DFT results

GGA-PBEsol predicts that Pd2Pt3 (I4/mmm) has a density of states within about 0.2 eV of the Fermi level of 1.993 states/eV per atom.
LDA predicts that Mn2SeTe (P4mm) has a magnetic moment of 0.69 μB per atom.
GGA-PBEsol predicts that Hf2Zr3NbN6 (P3m1) has a density of states within about 0.4 eV of the Fermi level of 0.285 states/eV per atom.
Experiment gives YFe3 (R-3m) a = 5.133, c = 24.6 Å (PuNi3 type). GGA-PBE gives YFe3 (R-3m) a lattice constant a of 5.090 Å, a lattice constant c of 24.26 Å, a density of 7.042 g/cm³, a mean distance to the nearest neighbour of 2.577 Å, a shortest distance from Fe to its first shell of neighbours of 2.446 Å and a longest distance from Fe to its first shell of neighbours of 2.552 Å.
SevenNet-0 (machine-learned potential) predicts that TiMo2Si2C5 (R3m) (+1.5% uniaxial strain along [1-100]) has an energy relative to the unstrained cell of 1.242 meV/atom and a uniaxial stress, positive in tension of 2.225 GPa.
rev-vdW-DF2 predicts that GeBiSbTe4 (R3m) (-0.5% biaxial strain in the (0001) plane) (remark: doubtful: the gap is so narrow that the bands may be inverted) has an electron effective mass of 0.12 electron masses.
HSE06@PBE gives a 2D form of MoW3Se8 (+2% in-plane biaxial strain) an ionization energy of 5.39 eV.
PBE+D3(BJ) predicts that zinc pyroarsenate (C2/m) ((010) plane strained biaxially by -2.4%) has a hole mass (harmonic mean over directions) of 1.843 m_e.
PBE+D2 predicts that TiSiC2 (P3m1) (+0.75% biaxial strain in the (0001) plane) has a theoretical band gap of 1.08 eV.
r²SCAN+rVV10 gives GaB4N5 (R3m) a theoretical smallest direct gap of 3.382 eV.
GGA-PBE predicts that Ba2TiSnO6 (P4/mmm) (under 12 GPa pressure) has a lattice constant a of 4.012 Å, a lattice constant c of 7.989 Å, a density of 6.938 g/cm³, a mean distance to the nearest neighbour of 2.138 Å, a shortest distance from Sn to its first shell of neighbours of 2.006 Å and a longest distance from Sn to its first shell of neighbours of 2.070 Å.
PET-OMAD-S+D3(BJ) (machine-learned potential) predicts that Cu2WS4 (P-42m) (+3% biaxial strain in the (001) plane) has a volume of 20.4 Å³ per atom.
In experiments on unstrained SiC (3C, F-43m), the hole mass is 0.45 m_e. GGA-PBEsol gives zinc blende silicon carbide (-2.4% strain applied along the [001] axis) a hole mass (harmonic mean over directions) of 0.514 m_e, an energy relative to the unstrained cell of 5.818 meV/atom and a uniaxial stress, positive in tension of -7.286 GPa.
LDA predicts that Au2BrI (Amm2) (fixed Au2ClI cell) has a density of states at the Fermi level of 0.067 states/eV per atom.
LDA (VWN) predicts that VMnNiSi (F-43m) (under 16 GPa pressure) has a magnetic moment of 0.00 μB per atom.
GGA-PBEsol predicts that In2PAs (P-4m2) (+2% uniaxial strain along [001]) has a lowest optical phonon at the zone centre (negative if imaginary) of 56.43 cm⁻¹.
revTPSS gives Ba2FeNbO6 (P4/mmm) (P4/mmm order with 67% unlike pairs) (remark: doubtful: it includes the strain energy of another functional's geometry) an energy relative to the P4/mmm order with 33% unlike pairs of -1.739 meV/atom.
PET-MAD-S 1.6+D3(BJ) (machine-learned potential) gives ScYAlN3 (I4mm) a volume of 11.7 Å³ per atom.
GGA-PBE gives Mn2CoNi (P2/m) (remark: not the ground state) a formation energy of 0.14 eV per atom.
optB88-vdW predicts that ZrWS4 (P2/m) has a formation energy of -1.22 eV per atom.
GFN1-xTB (tight binding) predicts that Pb4SSe3 (R-3m) (-1% strain applied along the [11-20] axis) has an energy relative to the unstrained cell of 0.429 meV/atom and a uniaxial stress, positive in tension of -0.562 GPa.
PBE0@PBE gives PbSnO2 (Pma2) ((001) plane strained biaxially by -1%) a theoretical band gap of 2.92 eV.
GGA-PBE gives Mn2Co2N (Cmmm) a density of states within about 0.2 eV of the Fermi level of 0.697 states/eV per atom, a spin polarisation near the Fermi level of 38.23 % and a largest spin moment on one atom of 2.399 μB.
SCAN gives CsSnI2Br perovskite (P4/mmm) an electron effective mass of 0.07 electron masses.